Calculated properties

Calculations on Li$_2$ZnV$_3$O$_8$ (space group P31c) with PBE+U yield a formation energy of -2.4 eV/atom.